Simulation summary

Task: estimate the DFT-LDA result for Sc3C2 in P-3m1.
Answer: density of states within about 0.2 eV of the Fermi level 0.542 states/eV per atom

Task: estimate the r2SCAN+rVV10 result for Y2Ir3Ga in R-3m.
Answer: density of states within about 0.2 eV of the Fermi level 0.533 states/eV per atom

Task: estimate the vdW-DF2 result for Ba2SrRuO6 in I4/m (-0.5% biaxial strain in the (001) plane) (remark: not the ground state).
Answer: density of states within about 0.2 eV of the Fermi level 0.509 states/eV per atom, spin polarisation near the Fermi level 94.93 % and largest spin moment on one atom 1.204 μB

Q: What does DFT-LDA give for Sn2GePb5 in P3m1?
A: The density of states within about 0.2 eV of the Fermi level is 0.245 states/eV per atom.

Task: estimate the GGA-PBEsol result for CaCuO2 in P4/mmm (+0.75% uniaxial strain along [110]).
Answer: density of states within about 0.2 eV of the Fermi level 0.176 states/eV per atom, mean Fermi velocity 6.672 10⁵ m/s, energy relative to the unstrained cell 0.625 meV/atom and uniaxial stress, positive in tension 2.346 GPa

Task: estimate the rSCAN result for CuNb2Sb3 in P-4m2.
Answer: density of states within about 0.2 eV of the Fermi level 0.555 states/eV per atom

Task: estimate the WC result for C40 VSi2 in P6222 (-1% biaxial strain in the (11-20) plane).
Answer: density of states within about 0.2 eV of the Fermi level 0.565 states/eV per atom

Q: What does r²SCAN give for MoZr2TiN4 in Cmmm?
A: The density of states within about 0.2 eV of the Fermi level is 0.342 states/eV per atom.

Task: estimate the DFT-LDA result for V6Ga2C in Immm (remark: doubtful: the result may owe much to the strain of another method's geometry).
Answer: density of states within about 0.2 eV of the Fermi level 0.834 states/eV per atom

Task: estimate the r²SCAN result for AgAl7 in C2/m (on the lattice of CuAl7).
Answer: density of states within about 0.2 eV of the Fermi level 0.345 states/eV per atom

Task: estimate the DFT-LDA result for TiNiCuAl in F-43m.
Answer: density of states within about 0.2 eV of the Fermi level 0.516 states/eV per atom and mean Fermi velocity 3.142 10⁵ m/s

Task: estimate the r²SCAN result for Hf2ZrNbN4 in Pmmm.
Answer: density of states within about 0.2 eV of the Fermi level 0.331 states/eV per atom

Q: What does HSE give for LaIn3 in I4/mmm?
A: The density of states within about 0.2 eV of the Fermi level is 0.605 states/eV per atom and the mean Fermi velocity is 6.331 10⁵ m/s.

Task: estimate the HSE12s result for SrAgSi in I-4m2.
Answer: density of states within about 0.2 eV of the Fermi level 0.592 states/eV per atom

Q: What does GAM give for La4P3Se in I4/mmm?
A: The density of states within about 0.2 eV of the Fermi level is 0.481 states/eV per atom.

Task: estimate the WC result for WS in I41md.
Answer: density of states within about 0.2 eV of the Fermi level 0.686 states/eV per atom and mean Fermi velocity 4.334 10⁵ m/s